Calculated properties

scalar-relativistic r2SCAN predicts that an isolated pair of neutral Ni and Hf atoms (lowest electronic state found, classical scattering by the repulsive part of the potential, Hf striking Ni at rest, by laboratory energy) (remark: not checked against measurements) has a S_n at 404 eV of 589 eV Å², a S_n at 1212 eV of 1170 eV Å², a S_n at 4041 eV of 2320 eV Å² and a S_n at 12123 eV of 3910 eV Å².

ωB97M-V/SMD//B3LYP-D4 predicts that the aqueous-phase attack of H2O on the oxide of SiGe (modeled by the Ge(OH)3-OSi(OH)3 cluster) with rupture of the Ge–O bond (associative mechanism, in pure water, 3 extra water molecules treated explicitly) (remark: this method missed its lab check) has an electronic energy of INT3 (adduct) relative to the separated reactants of -23.9 kJ/mol and an E_el(product complex) − E_el(separated reactants) of -47.5 kJ/mol.

r2SCAN+rVV10 predicts that 4H-SiC(0001), with one H on each top Si atom, after adsorbing 2.0 H per nm² (0.98 nm² cell) (remark: a rebuilt layer, which a real surface needn't reach; from a provisional projection; on the hexagonally stacked one of this polytype's two terraces) has a mean ICOHP per H-Si bond, added H with 1 Si neighbors of -6.71 eV and a ⟨ICOBI⟩(H–Si), added H, CN_Si = 1 of 0.81.

rev-vdW-DF2 predicts that the band of the bend of CH bonded to two C (mixed with the bend of NH bonded to C and Hf; C-C stretch of CH bonded to two C; the 3rd highest in wavenumber of 9 such; one mode per cell) at the reacting site after the step OH* + aniline → NHPh* + H2O on hydroxylated monoclinic HfO2(-111) with terminal and bridging OH densities of 2.3 and 2.3 nm⁻² respectively (1.3 nm² surface cell) (remark: such values missed their lab check in r2SCAN+rVV10; the product may have lower forms) has a harmonic wavenumber of 1304 cm-1.